Simulation summary

* PtZnMgO<sub>4</sub> (space group P4<sub>1</sub>22, no. 91), temperature: 300, grain: 20, mass of: Pt, mass: 24.3: Boltzmann equation in r2SCAN, with Pt's mass set to 24.3 directionally averaged κ<sub>L</sub> at 300 K from the r2SCAN phonon BTE with one element's mass altered 23.42 W m-1 K-1, lattice thermal conductivity along the most conductive direction at 300 K (BTE, r2SCAN, atomic mass of one element changed) 24.69 W m-1 K-1, κ<sub>lat</sub> along the lowest-conductivity axis (T = 300 K, BTE, r²SCAN, mass of one atomic species changed) 22.78 W m-1 K-1, ratio of maximum to minimum directional lattice thermal conductivity at 300 K from the Boltzmann transport equation with r2SCAN and an altered atomic mass for one element 1.08, direction-averaged κ<sub>L</sub> at 300 K without isotope scattering (r2SCAN phonon BTE, modified atomic mass for one element) 24.08 W m-1 K-1, mean relative phonon linewidth at 300 K (BTE, r2SCAN, one element's mass changed) 0.83 %